[DFT (r2SCAN)] interstitial hydrogen near the interface between amorphous HfO₂ and the underlying amorphous SiO₂, 4.0 Å inside a-HfO₂ from interface 1, coordinated by 1 O (q = +2) or 3 Hf (q = -1) (remark: one site in one model; shallow levels aren't counted; its depth differs with its charge): stable charge state at the VBM of amorphous HfO₂ = 1 e, q(E_F = E_CBM), a-HfO₂ = -1 e
[r2SCAN+rVV10] hydroxylated hexagonal La₂O₃(0001) surface with 10.0 OH/nm², band of the symmetric Hf-O stretch of O bonded to Hf and three La (mixed with the La-O stretch of O bonded to Hf and three La; one mode per cell) at the reacting site after the step O-H* + O-HfCl3* → (O)2HfCl2* + HCl (earlier: HfCl4 binds at O-H and loses Cl as HCl), 1.2 nm² surface cell (remark: one of several forms of this termination; the product may have lower forms): average length of the stretching bonds = 2.001 Å, Cartesian force constant of the bonded pair projected onto the bond axis = 11.3 eV/Å², share of the assigned vibration in the band = 46 %
[r2SCAN with HSE06 band edges] InAl₃P₄ (space group P4̄3m), substitutional B on the P site (B_P), ordered alloy, chemical potentials referenced to the elemental phases (remark: not checked against measurements): defect formation energy at mid-gap = 3.71 eV, q minimizing the formation energy E_f(q) at E_F = E_g/2 above the VBM = -1 e
[BEEF-vdW on rev-vdW-DF2 geometries] bare Rh(111), ordered monolayer of the alcohol C18H38O (R-OH → RO* + ½ H2, R = octadecyl), 4.02 molecules per nm², 1 per cell (remark: this kind of calculation missed its lab check; such changes were mostly too negative): work-function modification Δϕ due to the coating = -1.87 eV
[harmonic transition-state theory on RPBE//rev-vdW-DF2] the reaction Al(CH3CH(CH2)CH3)3I* → Al(CH3CH(CH2)CH3)3* + I* on Al/Cu-terminated η2-CuAl(001) (axes b < c < a): log10(k_1/s⁻¹), forward step, T = 200 °C = 10.2, log10(k_1/s⁻¹), forward step, T = 300 °C = 10.7, log10(k_1/s⁻¹), forward step, T = 400 °C = 11.0
[hybrid DFT (HSE06)] monoclinic HfO2 (space group P21/c), Nb on Hf's site next to interstitial O, charge -2, spin 1/2, about C1 symmetry, nucleus: O with 2 Hf at 2.07 to 2.16 Å, 1 Nb at 2.08 Å and 2 O at 2.31 to 2.37 Å, part of the defect, 2.08 Å from the atom with the most spin: isotropic ¹⁷O HFCC = -1.41 MHz, anisotropic ¹⁷O hyperfine coupling constant b (A∥ = a + 2b) = -5.17 MHz, ¹⁷O quadrupolar coupling constant C_Q = 2.21 MHz, η = 0.79, Voronoi spin population of the atom = 0.030 electrons, site-projected net spin of p character (PAW sphere) = 0.010 electrons
[TASK on r2SCAN+rVV10 geometries] TaN/o-Hf₀.₅Zr₀.₅O₂/TaN stack in short circuit ((001)-oriented Pca2_1 film, Ta-terminated (111) electrodes), 8 cation planes thick, ordered alloy, rock-salt TaN strained to fit the film, abrupt single-domain model, polarization counted from cubic fluorite, with 1/2 F added for each outermost cation at its top interface (remark: not checked against measurements; an electrode reconstructed; such voltages were far off in lab checks, mostly with the wrong sign): built-in bias V_bi (TE minus BE electron barrier, D = 0) = -0.42 V
[r2SCAN+rVV10//rev-vdW-DF2] adsorbed SiH₃SiH₂SiH₂ on the Si-terminated tetragonal-phase WSi₂(112) slab with a preadsorbed CH₃ coverage of 4.8 nm⁻², supercell area of 1.24 nm² (remark: the same calculation in rev-vdW-DF2 missed its lab check on clean surfaces): formation energy relative to SiH₄(g) and H₂(g) = 0.14 eV, adsorption energy relative to that on the clean surface (positive = destabilized) = 1.24 eV
[optB88-vdW//rev-vdW-DF2] Si₂H₆(ads) → SiH₃SiH₂(ads) + H(ads) on Si-terminated NbSi₂(101̄2), N(CH₃)₂-precovered at 3.9 nm⁻², supercell area of 1.53 nm² (remark: the same calculation in rev-vdW-DF2 missed its lab check on clean surfaces' barriers; the surface itself rearranges; the layer rearranges into a higher form than its reference, and a lower one may exist; an adsorbed state may be short-lived): reverse barrier height, E_b,rev, from products at infinite separation on the surface = 0.90 eV
[hybrid DFT (HSE06)] α-alumina, substitutional Ge on the Al site neighboring substitutional La on the Al site (Ge_Al–La_Al), most favourable atomic arrangement for each defect charge (remark: not checked against measurements): ΔE_f (q = +1, E_F = E_VBM) at a hydrostatic volume change ΔV/V_0 = -1.5% = 467 meV, ΔE_f (q = +1, E_F = E_VBM) at a hydrostatic volume change ΔV/V_0 = +1.5% = -454 meV, ΔE_form (-2% biaxial strain, (001) plane, q = +1, E_F at VBM) = 1384 meV, ΔE_form (+2% biaxial strain, (001) plane, q = +1, E_F at VBM) = -1066 meV, change in defect formation energy at -1% strain under uniaxial stress along [100] for charge state +1, most favorable orientation, Fermi level at the VBM = 236 meV, change in defect formation energy at +1% strain under uniaxial stress along [100] for charge state +1, most favorable orientation, Fermi level at the VBM = -193 meV
[hybrid DFT (HSE06)] ferroelectric lithium niobate (space group R3c), substitutional Sr on the Li site (Sr_Li) (remark: a further charge may be stable; this method missed its lab check): highest stable charge state = 1 e, q_min (lowest stable charge state) = 0.00 e
[DFT-PBEsol] diffusion of carbon along the Σ3 (112)[11̄0] symmetrical tilt grain boundary in face-centered cubic iridium (remark: the same calculation in r2SCAN missed its lab check): Q along [11̄0] (formation + migration) = 0.49 eV, Q along [111̄] (formation + migration) = 2.04 eV, activation energy difference relative to bulk diffusion, along the easiest direction = -1.24 eV, ΔQ + E_seg for the direction of lowest activation energy, with ΔQ = Q_gb − Q_bulk = -2.36 eV